DFT results

Li2HgSnTe4 in I-4 by DD-RSH-CAM with spin-orbit coupling -> computed E$_g$^dir − E$_g$ (DD-RSH-CAM) 0.00 eV
NaVO$_3$ (sodium vanadium trioxide) in Pc by DD-RSH-CAM -> computed E$_g$^dir − E$_g$ (DD-RSH-CAM) 0.00 eV
SnIBr (tin(II) bromide iodide) in Imma by DD-RSH-CAM with spin-orbit coupling -> computed E$_g$^dir − E$_g$ (DD-RSH-CAM) 0.00 eV
zinc-blende CdSe in F-43m by DD-RSH-CAM with spin-orbit coupling -> computed E$_g$^dir − E$_g$ (DD-RSH-CAM) 0.00 eV
C6H4O4N4 in P-1 by DD-RSH-CAM -> computed E$_g$^dir − E$_g$ (DD-RSH-CAM) 0.18 eV
HgICl in I2$_1$2$_1$2$_1$ by DD-RSH-CAM with spin-orbit coupling -> computed E$_g$^dir − E$_g$ (DD-RSH-CAM) 0.00 eV
cubic dimagnesium germanide by DD-RSH-CAM with spin-orbit coupling -> computed E$_g$^dir − E$_g$ (DD-RSH-CAM) 1.28 eV
Ga$_2$SrAsH$_2$ in Cm by DD-RSH-CAM with spin-orbit coupling -> computed E$_g$^dir − E$_g$ (DD-RSH-CAM) 0.00 eV
Ca$_3$Bi$_2$ (tricalcium dibismuthide) in P$\bar{3}$m1 by DD-RSH-CAM with spin-orbit coupling -> computed E$_g$^dir − E$_g$ (DD-RSH-CAM) 0.00 eV
TlInB$_2$O$_6$ in R$\bar{3}$ by DD-RSH-CAM with spin-orbit coupling -> computed E$_g$^dir − E$_g$ (DD-RSH-CAM) 0.54 eV
Ge$_2$Se$_3$Cl$_2$ in Imm2 by DD-RSH-CAM with spin-orbit coupling -> computed E$_g$^dir − E$_g$ (DD-RSH-CAM) 0.00 eV
TlICl in P2$_1$/c by DD-RSH-CAM with spin-orbit coupling -> computed E$_g$^dir − E$_g$ (DD-RSH-CAM) 0.04 eV
cesium beryllium iodide (CsBeI$_3$) in R3m by DD-RSH-CAM with spin-orbit coupling -> computed E$_g$^dir − E$_g$ (DD-RSH-CAM) 0.34 eV
RbGeBr$_3$ (rubidium germanium tribromide) in R3m by DD-RSH-CAM with spin-orbit coupling -> computed E$_g$^dir − E$_g$ (DD-RSH-CAM) 0.00 eV
ZnIBr in P222$_1$ by DD-RSH-CAM with spin-orbit coupling -> computed E$_g$^dir − E$_g$ (DD-RSH-CAM) 0.00 eV
defect chalcopyrite mercury gallium sulfide in I$\bar{4}$ by DD-RSH-CAM with spin-orbit coupling -> computed E$_g$^dir − E$_g$ (DD-RSH-CAM) 0.00 eV
TlRb$_2$IBr$_2$ in P$\bar{3}$m1 by DD-RSH-CAM with spin-orbit coupling -> computed E$_g$^dir − E$_g$ (DD-RSH-CAM) 0.00 eV
PbICl in Pnma by DD-RSH-CAM with spin-orbit coupling -> computed E$_g$^dir − E$_g$ (DD-RSH-CAM) 0.04 eV
KNbO$_3$ (potassium metaniobate) in R$\bar{3}$ by DD-RSH-CAM with spin-orbit coupling -> computed E$_g$^dir − E$_g$ (DD-RSH-CAM) 0.11 eV
InSbO$_3$ in R3m by DD-RSH-CAM with spin-orbit coupling -> computed E$_g$^dir − E$_g$ (DD-RSH-CAM) 0.55 eV
InSI in Pmmn by DD-RSH-CAM with spin-orbit coupling -> computed E$_g$^dir − E$_g$ (DD-RSH-CAM) 0.08 eV
CsSeCN (caesium selenocyanate) in P4/nmm by DD-RSH-CAM with spin-orbit coupling -> computed E$_g$^dir − E$_g$ (DD-RSH-CAM) 0.10 eV
BaBr$_2$ (barium dibromide) in P$\bar{6}$ by DD-RSH-CAM with spin-orbit coupling -> computed E$_g$^dir − E$_g$ (DD-RSH-CAM) 0.00 eV
ordered AgI$_{0.5}$Cl$_{0.5}$ in P3m1 by DD-RSH-CAM with spin-orbit coupling -> computed E$_g$^dir − E$_g$ (DD-RSH-CAM) 0.00 eV
In$_3$Si$_2$H$_2$S$_3$ in P2$_1$/m by DD-RSH-CAM with spin-orbit coupling -> computed E$_g$^dir − E$_g$ (DD-RSH-CAM) 0.00 eV
lithium barium lanthanum chloride (LiBaLaCl$_6$) in P3 by DD-RSH-CAM with spin-orbit coupling -> computed E$_g$^dir − E$_g$ (DD-RSH-CAM) 0.00 eV
GaPSeS$_3$ in P2$_1$/c by DD-RSH-CAM with spin-orbit coupling -> computed E$_g$^dir − E$_g$ (DD-RSH-CAM) 0.00 eV
RbICl$_2$ (rubidium dichloroiodate) in Pa$\bar{3}$ by DD-RSH-CAM with spin-orbit coupling -> computed E$_g$^dir − E$_g$ (DD-RSH-CAM) 0.05 eV
Br<sub>2</sub>CsInS in Cmce by DD-RSH-CAM with spin-orbit coupling -> computed E$_g$^dir − E$_g$ (DD-RSH-CAM) 0.06 eV
Rb$_2$SeCl$_4$ in P4/mmm by DD-RSH-CAM with spin-orbit coupling -> computed E$_g$^dir − E$_g$ (DD-RSH-CAM) 0.02 eV
TlInCl2 in Amm2 by DD-RSH-CAM with spin-orbit coupling -> computed E$_g$^dir − E$_g$ (DD-RSH-CAM) 0.16 eV
sodium dysprosium titanium oxide (NaDyTi$_2$O$_6$) in Pmc2$_1$ by DD-RSH-CAM (remark: 4f levels left out) -> computed E$_g$^dir − E$_g$ (DD-RSH-CAM) 0.06 eV